Calculated properties

When a vacuum-separated ZrO2 (101) slab containing 16 cation planes and constructed from the non-centrosymmetric orthorhombic structure (space group Pca2_1) (bare slab, polar direction along c, face labels follow the polarization of the bulk-truncated structure) is calculated with r²SCAN+rVV10 (remark: not checked against measurements; the film left that phase as it relaxed, and what it became depends on the search), the spacing between cation layers 7 and 8 (counted from the polarization's positive face) is 1.815 Å, the spacing between cation layers 8 and 9 (counted from the polarization's positive face) is 1.815 Å, the spacing between cation layers 9 and 10 (counted from the polarization's positive face) is 1.815 Å, the spacing between cation layers 10 and 11 (counted from the polarization's positive face) is 1.816 Å, the spacing between cation layers 11 and 12 (counted from the polarization's positive face) is 1.809 Å and the spacing between cation layers 12 and 13 (counted from the polarization's positive face) is 1.838 Å.